Simulation summary

[PBE+D3(BJ)] ZrPtS4 (P2/m): mean atomic volume = 19.7 Å^3/atom
[PBEsol] InAl₂N₃ (P3m1), -3% uniaxial strain along [1-100]: mean atomic volume = 11.9 Å^3/atom
[PBE+U] ScSbNi₂O₆ (R3): mean atomic volume = 11.2 Å^3/atom
[BLYP] WTa (P2₁/m): mean atomic volume = 17.6 Å^3/atom